First-principles data

formula & case & functional & remark & result \\
\hline
Nb4 cluster adsorbed on the clean (-111) surface of monoclinic HfO2 & lowest flat-lying form & r²SCAN+rVV10 & - & smallest Nb-Nb separation within the cluster 2.29 Å; distance to the nearest surface O atom 2.15 Å; net Bader charge of the cluster 1.08 e; total Hirshfeld spin moment of the cluster 0.0 μ_B; cluster–support adhesion energy, E_adh (gas-phase cluster fixed in the adsorbed geometry as reference, positive for binding) 8.18 eV \\
5-atom Nb cluster on bare Ti-terminated TiN(111) & lowest flat-lying form & DFT-PBEsol & includes a change of the slab's own moment; the slab's magnetism may be an artefact & smallest Nb-Nb separation within the cluster 2.43 Å; distance to the nearest surface Ti atom 2.61 Å; net Bader charge of the cluster -1.86 e; total Hirshfeld spin moment of the cluster 0.0 μ_B; cluster–support adhesion energy, E_adh (gas-phase cluster fixed in the adsorbed geometry as reference, positive for binding) 15.98 eV \\
adsorbed niobium cluster of 4 atoms on clean RuAl(110) & lowest flat-lying form & DFT-PBEsol & - & smallest Nb-Nb separation within the cluster 2.46 Å; distance to the nearest surface Ru atom 2.32 Å; net Bader charge of the cluster 1.09 e; total Hirshfeld spin moment of the cluster 0.0 μ_B; cluster–support adhesion energy, E_adh (gas-phase cluster fixed in the adsorbed geometry as reference, positive for binding) 17.88 eV \\
5-atom Nb cluster on the Pt(111) surface & lowest heaped or upright form & r²SCAN+rVV10 & the program warned about an electronic state & smallest Nb-Nb separation within the cluster 2.57 Å; distance to the nearest surface Pt atom 2.54 Å; net Bader charge of the cluster 3.50 e; total Hirshfeld spin moment of the cluster 1.8 μ_B; cluster–support adhesion energy, E_adh (gas-phase cluster fixed in the adsorbed geometry as reference, positive for binding) 18.33 eV \\